Calculated properties

When the titanium oxide TiO [Fm-3m] is calculated with DFT (r2SCAN), the modulus of elasticity in shear is 70.8 GPa and the elastic modulus (E) is 189 GPa.

When NaBaBS3 [P21/c] is calculated with G0W0 with spin-orbit coupling, the calculated E_gap is 4.4 eV.

When MgZnSi2P4 [I-4] is calculated with derived from r2SCAN and from AFQMC on cohesion (with the RPA's size correction), the cohesive energy density (CED) by auxiliary-field QMC is 0.1889 eV/Å³.

We ran DFT (r2SCAN) on the (105) surface of Fe4Ni5 [I4/mmm] and found that its γ_surf is 2.5 J/m².